{"compound": "wurtzite AlN alloyed with Ca and Si at 8.33% and 8.33% of the cation sites, respectively", "system": "Al₄₀Ca₄Si₄N₄₈ SQS (one configuration), (0001) film strained biaxially by 0%, homogeneous +P to -P or reverse switching through the layered hexagonal structure", "method": "r²SCAN+rVV10", "mean anion displacement relative to the cations [Å]": 1.194, "anion effective charge Z_eff averaged over its displacement [e]": -2.98}
{"compound": "reactant complex of the gas-phase abstraction Ru(cymene)(chd) + OH → Ru(cyclo[C(C(CH3)2)CHCHC(CH3)CHCH])(chd) + H2O", "system": "doublet; chd: 1,3-cyclohexadiene, cymene: p-cymene", "method": "PW6B95-D3(BJ)//ωB97X-D3(BJ)", "remark": "not checked against measurements", "ΔH(298 K) relative to separated reactants [kJ mol⁻¹]": -134.2}
{"compound": "free-standing ZrO₂ slab (parent phase: tetragonal P42/nmc, orientation: (001), cation layers: 6)", "system": "orientation given for a 3.6 × 3.6 × 5.2 Å bulk cell, top and bottom each with 1 × (O exchanged for 2 Cl) per 26 Å²", "method": "r²SCAN+rVV10", "remark": "not checked against measurements; it may have no barrier to the lower form; only metastable; the k-mesh can miss a band edge", "EA (bulk band edge, mean of both faces) [eV]": 4.84}
{"compound": "pseudomorphic In₀.₅Ga₀.₅P/GaAs(001)", "system": "mean line of the regular Ga atoms inside the GaAs in a stack", "method": "PBEsol on HSE06 geometries", "remark": "one small model of the interface; the alloy is an ordered stand-in", "atom-to-atom standard deviation σ of the Ga 2p chemical shift (initial state) [eV]": 0.01}
{"compound": "the Σ13 (001) twist grain boundary in fcc Al", "method": "r²SCAN + Landauer transport", "remark": "this method missed its lab check", "RA [fΩ m²]": 0.231, "mean electron reflectivity [%]": 25.2, "Landauer conductance per unit area [×10¹⁵ S/m²]": 1.095}
{"compound": "Ca/Hf co-doped zinc-blende GaN (4.17% Ca and 4.17% Hf, as fractions of cation sites)", "system": "zero external stress, random alloy modelled by one Ga₄₄Ca₂Hf₂N₄₈ SQS", "method": "r²SCAN+rVV10", "ECN of N": 3.9, "mean bond distance of N to its bonded neighbours [Å]": 1.957}
{"compound": "gaseous GaFCl2⁻", "system": "doublet, anion of: dichlorofluorogallium", "method": "ωB97X-D3(BJ)", "E_ZPE [eV]": 0.103}
{"compound": "amorphous Ta2O5 with 4.7 OH per nm²", "system": "reaction O-H* + HfCl4 → O-HfCl3* + HCl at a full inhibitor layer of acetylacetone (enol) (bound by Hacac + OH* → C5H7O2* + H2O; 3.1 per nm²), less one molecule per cell,, 1.27 nm² cell, gas at 10 Pa", "method": "transition-state theory on optB88-vdW//r²SCAN+rVV10", "remark": "not checked against measurements; from a constrained structure, not a true saddle; one patch of a glass that a learned potential made; the slab has a lower form; with estimated vibrations", "lg(r_net / s⁻¹) per site, competing pathways excluded, T = 150 °C": 3.7, "lg(r_net / s⁻¹) per site, competing pathways excluded, T = 250 °C": 4.1, "lg(r_net / s⁻¹) per site, competing pathways excluded, T = 350 °C": 4.1}
{"compound": "MoF₄* → MoF₃* + F* on the Si-terminated Mo₃Si(110) surface", "method": "rev-vdW-DF2", "remark": "this method puts whole depositions too far uphill; a bond is so stretched that an adsorbate may be little more than its pieces", "reaction energy relative to isolated adsorbed species, without coadsorbate interactions [eV]": -0.45}
{"compound": "non-polar orthorhombic (Pbcn) HfO2 with La on 6.25% of the cation sites and compensating vacancies on 1.56% of the O sites, with the dopants filling adjacent cation planes in turn, normal to the polar phase's c axis", "system": "stress-free, Hf30La2O63 cell", "method": "HSE06 on r²SCAN+rVV10 geometries", "remark": "not checked against measurements", "highest occupied state relative to that of the ferroelectric Pca2_1 phase (anion alignment) [eV]": -0.24, "conduction band minimum relative to that of the polar Pca21 phase (aligned at the anions) [eV]": 0.18}
{"compound": "bare Si(100), with buckled dimers (p(2×2))", "system": "surface Si atom (bonded to 3 Si, and to Si of the adsorbate; 0.3 Å below the adsorbate-free surface's top heavy atom) beside reacted trisilylamine (split into H8NSi3 (on Si) and H (on Si)), coverage 0.85 per nm²", "method": "HSE06 ΔSCF on r²SCAN+rVV10 geometries", "remark": "its lab check passed, but had no case like this; other products may be lower", "binding energy E_b of the silicon 2p3/2 level with respect to the vacuum level of the surface without adsorbates (calibrated to one measured line) [eV]": 104.49, "Si 2p3/2 chemical shift referenced to the substrate's own Si 2p3/2 line [eV]": 0.20}
{"compound": "clean (001)-oriented C54 TiSi₂ surface", "system": "surface Ti atom (bonded to 8 Si, and to O of the adsorbate; level with the adsorbate-free surface's top heavy atom) beside intact adsorbed H2O, adsorbed at an areal density of 0.64/nm²", "method": "r²SCAN ΔSCF on r²SCAN+rVV10 geometries", "remark": "its lab check passed, but had no case like this; the thin slab distorts; the surface is metastable, as it has a lower form", "Ti 2p3/2 chemical shift referenced to the substrate's own Ti 2p3/2 line [eV]": 0.65, "Ti 2p3/2 core-level shift excluding final-state screening, relative to the same line of the substrate [eV]": 1.02, "screening component of the substrate-referenced titanium 2p3/2 binding-energy shift [eV]": -0.37}
{"compound": "polar orthorhombic (Pca21) ZrO₂ with Al on 3.12% of the cation sites and F on 1.56% of the anion sites", "system": "zero external stress, random alloy modelled by one Zr₃₁AlO₆₃F SQS", "method": "r²SCAN+rVV10", "ECN of F": 1.6, "mean bond distance of F to its bonded neighbours [Å]": 2.053}
{"compound": "Al at an Ta site in a-Ru₃₇Ta₃₇N₂₆", "system": "avg. over sites", "method": "RPBE on r²SCAN geometries", "remark": "not checked against measurements; a learned potential made the glass; only 2 sites gave a value; sites were chosen for an easy hop of the host's atom", "solute–vacancy binding energy for an adjacent Ta vacancy (positive = attraction) [eV]": 0.20, "E_m (hop into adjacent Ta vacancy) [eV]": 0.58, "vacancy-mechanism activation energy referenced to Ta self-diffusion, ΔE_m − E_b with E_b positive for attraction [eV]": -1.12}
{"compound": "the aqueous cleavage of the B-O bond of B(OH)2-OPO(OH)2 (a cluster model of borophosphosilicate glass) by HF", "system": "3 further explicit waters, etchant at 1 mol/L, associative path", "method": "PBE0-D3(BJ)/SMD//B3LYP-D4", "remark": "this method missed its lab check; the change with temperature is unreliable", "per-bond log10 TST rate (rate in s⁻¹) for 1 M etchant at T = 80 °C": 7.7}
{"compound": "H2O adsorbed on hydroxylated β-Ga2O3(010), with 5.8 terminal OH and 5.8 bridging OH per nm²", "system": "coverage 0.73 per nm², intact", "method": "r²SCAN+rVV10", "remark": "not checked against measurements", "E_ad (negative values indicate attraction to the surface) [eV]": -0.98}
{"compound": "α-cristobalite SiO₂ (101) with silanol number α_OH = 4.9 nm⁻² (single silanols)", "system": "surface O atom (bonded to H and Si, and to Ga of the adsorbate; donating an H bond to O; 0.1 Å below the adsorbate-free surface's top heavy atom) beside intact adsorbed GaCl3, adsorbed at an areal density of 0.61/nm²", "method": "r²SCAN on r²SCAN+rVV10 geometries", "Bader charge on O in the ground state [e]": -1.47, "O Bader charge (core-hole state, incl. hole charge) [e]": -0.91}
{"compound": "bare Rh(111)", "system": "O atom (in CO; bonded to C) of reacted COS (split into CO (on Rh) and S (on Rh)), coverage 1.01 per nm²", "method": "PBEsol ΔSCF on r²SCAN+rVV10 geometries", "remark": "not checked against measurements; other products may be lower", "O 1s binding energy shift relative to O bonded to C in gas-phase COS (work function of the adsorbate-free surface added) [eV]": -4.71}
{"compound": "clean anatase TiO₂(101)", "system": "surface Ti atom (bonded to 5 O, and to N of the adsorbate; 0.5 Å below the adsorbate-free surface's top heavy atom) beside the adsorbed product of the step Hf(NMe2)4 → Hf(NMe2)3* + NMe2*, adsorbed at an areal density of 0.86/nm²", "method": "r²SCAN ΔSCF on r²SCAN+rVV10 geometries", "remark": "its lab check passed, but had no case like this; the product may have lower forms; less sure, as electrons probably drifted into a level that the hole pulls down; less sure for a transition metal in a compound", "Ti 2p3/2 chemical shift referenced to the substrate's own Ti 2p3/2 line [eV]": -0.70, "screening component of the substrate-referenced titanium 2p3/2 binding-energy shift [eV]": -0.08}
{"compound": "cubic boron monoarsenide", "space_group": "#216", "system": "Ni_B center, charge state -1, 2 unpaired electrons, free-carrier scattering neglected", "method": "r²SCAN + T-matrix and Boltzmann transport", "remark": "this method missed its lab check on dopants that give free carriers; leaves out scattering by the defect's spin or reorientation", "κ_lat(300 K) at a defect concentration of 1×10¹⁷ cm⁻³ [W m-1 K-1]": 1410, "lattice thermal conductivity at 300 K for a defect concentration of 1 × 10¹⁸ cm⁻³ [W m-1 K-1]": 1150, "phonon contribution to the thermal conductivity at 300 K with 1 × 10¹⁹ defects per cm³ [W m-1 K-1]": 459, "lattice thermal conductivity at 300 K for a defect concentration of 1 × 10²⁰ cm⁻³ [W m-1 K-1]": 90.4}
{"compound": "cubic boron monophosphide", "system": "As_P center, uncharged", "method": "HSE06 (partly with r²SCAN force constants) + T-matrix and Boltzmann transport", "remark": "the same calculation in r2SCAN missed its lab check", "κ_lat(300 K) at a defect concentration of 1×10¹⁷ cm⁻³ [W m-1 K-1]": 533, "lattice thermal conductivity at 300 K for a defect concentration of 1 × 10¹⁸ cm⁻³ [W m-1 K-1]": 511, "phonon contribution to the thermal conductivity at 300 K with 1 × 10¹⁹ defects per cm³ [W m-1 K-1]": 406, "lattice thermal conductivity at 300 K for a defect concentration of 1 × 10²⁰ cm⁻³ [W m-1 K-1]": 220, "κ_lat(300 K) at a defect concentration of 1×10²¹ cm⁻³ [W m-1 K-1]": 83.0}
{"compound": "the gas-phase reaction Zn(C2H5)Br → Zn(C2H5) + Br", "method": "r²SCAN+rVV10//PBE0-D3(BJ)", "remark": "not checked against measurements", "Δ_rH(298 K) [kJ mol⁻¹]": 397.2}
{"compound": "CH₂N adsorbed on δ-Ni₂Si(100) (b < a < c setting) with Ni termination", "method": "rev-vdW-DF2", "net QTAIM charge on the adsorbate [e]": -0.76, "work function change upon adsorption at one adsorbate per 1.05 nm² [eV]": -0.50, "highest-frequency harmonic mode of the adsorbate [cm-1]": 3050}
{"compound": "Al3Zr", "space_group": "Pm-3m", "system": "0.2 at.% excess Zr", "method": "PBEsol + transition-state theory with r²SCAN vibrations", "remark": "the same calculation in r2SCAN missed its lab check on diffusion in compounds; a lower path may exist", "diffusion activation energy Q of Zr for net transport, not tracer diffusion, at 300 °C [eV]": 1.48, "log10 D_Zr (cm²/s) at 100 °C, net transport, not tracer": -25.5, "log10 D_Zr (cm²/s) at 300 °C, net transport, not tracer": -18.6, "log10 D_Zr (cm²/s) at 400 °C, net transport, not tracer": -16.6}